* monoclinic Ag5K7Sb4O16 in P2: r2SCAN ΔEf -1.36 eV per atom
* rhombohedral AlIn2TiO6 in R3, +2% equibiaxial strain in (0001), other strain components zero: r2SCAN magnetization M 0.09 μB per atom
* rhombohedral Mn3ReHf2 in R-3m: optPBE-vdW N(E) within ~0.2 eV of EF 0.821 states/eV per atom, spin polarization P close to the Fermi level 28.09 %, largest local spin magnetic moment μ_spin 1.269 μ_B
* BeMg2SeTe2 in Imm2, +1.2% biaxial strain in the (010) plane: HSE06 lattice parameter along the a axis 4.216 Å, cell length b 12.79 Å, unit cell dimension c 6.128 Å, density 3.936 g cm⁻³, average nearest-neighbor distance ⟨dNN⟩ 2.480 Å, shortest bond length from Te to its first coordination sphere 2.440 Å